First-principles data

crystal & space group & case & theory & result \\
\hline
cubic Cs$_{2}$NaTlBr$_{6}$ & Fm$\bar{3}$m, No. 225 & - & HSE06 hybrid DFT & calculated band gap 1.93 eV \\
Tl5YS4 & R3m & - & r2SCAN+rVV10 & shear modulus 14 GPa; Young's modulus 35.9 GPa \\
rhombohedral K$_{2}$Sn(NH$_{2}$)$_{6}$ & R$\bar{3}$, No. 148 & - & r2SCAN meta-GGA & formation energy -0.36 eV/atom \\
Rb2NaFe3O6 & I212121 & - & r2SCAN meta-GGA & largest atomic moment 3.50 μB; magnetisation 0.00 T; lead of parallel spins over the best other order -439 meV per magnetic atom \\
rhombohedral AgSn$_{2}$P$_{2}$ & R$\bar{3}$m, No. 166 & - & rev-vdW-DF2 & volume 22.9 Å³/atom \\
orthorhombic K$_{2}$PtAs$_{2}$ & Cmcm, No. 63 & spin polarisation off & DFT (PBE) & density 4.92 g/cm³; cohesive energy 3.00 eV/atom; states at Fermi level 0.83 per eV per atom \\
orthorhombic LiNb$_{3}$O$_{6}$ & Immm, No. 71 & - & r2SCAN+D4 & density 5.47 g/cm³; energy above competing phases 25 meV/atom; states at Fermi level 0.08 per eV per atom \\
rhombohedral TlSr$_{2}$TaO$_{6}$ & R$\bar{3}$, No. 148 & - & r2SCANh & formation energy -2.67 eV/atom \\